Formula	System	Theory	Result
vapor-phase ligand metathesis of TiF4 with SiH(CH3)3 giving TiHF3 and SiF(CH3)3	-	ωB97X-D3(BJ)	Ti-H distance (new bond in the first product) 1.67 Å; Ti-H Mayer bond order (new bond in the first product) 0.97; Hirshfeld charge on the Ti in the first product 0.75 e; Si-F distance (new bond in the second product) 1.62 Å; Si-F Mayer bond order (new bond in the second product) 1.07; Hirshfeld charge on the Si in the second product 0.45 e
gaseous TiHCl2	name: dichlorohydridotitanium	ωB97X-D3(BJ)	Ti-H distance 1.712 Å; Ti-Cl distance (center to ligand) 2.199 Å; Cl-Ti-Cl angle 128 degrees; Cl-Ti-H angle 116 degrees
gaseous TiH2Cl⁻	triplet, anion of: chlorodihydridotitanium	ωB97X-D3(BJ)	Ti-H distance (center to ligand) 1.849 Å; Ti-Cl distance 2.371 Å; Cl-Ti-H angle 125 degrees; H-Ti-H angle 110 degrees